Calculated properties

Q: What does r2SCAN with HSE06 band edges give for a Li atom occupying a Zn lattice site (Li_Zn) in spinel Ga₂O₄Zn (Fd3̄m, no. 227)?
A: The (−/0) charge transition level above the VBM is 0.92 eV and the (−/0) charge transition level below the CBM is 3.48 eV.

Q: What does HSE06 hybrid DFT give for a Cl atom occupying an O lattice site (Cl_O) in O₉P₂Sr₂Ti (Cc, no. 9) (4a site at (0.0, 0.21, 0.0)) (remark: further charges may be stable)?
A: The (0/+) charge transition level above the VBM is 3.65 eV and the (0/+) charge transition level below the CBM is 0.89 eV.

Task: estimate the r2SCAN with HSE06 band edges result for a P vacancy (V_P) in Be₂GeP₄Sn (I4̄, no. 82).
Answer: (0/+) charge transition level above the VBM 0.58 eV, (0/+) charge transition level below the CBM 1.05 eV, (−/0) charge transition level above the VBM 1.11 eV and (−/0) charge transition level below the CBM 0.52 eV

Task: estimate the DD-RSH-CAM result for a Zn atom occupying a Li lattice site (Zn_Li) in Li₄O₅Se (C2/c, no. 15) (at (0.2, 0.34, 0.15), Wyckoff 8f).
Answer: (−/+) charge transition level above the VBM 5.38 eV and (−/+) charge transition level below the CBM 2.11 eV